Calculated properties

Crystal; Space group; System; Method; Formation energy [eV]
Ga5BAs6; #25; neutral As vacancy (site 1 of 4), 24-atom supercell, referenced to the pure elements; PET-OMat-S+D3(BJ) (machine-learned potential); 3.23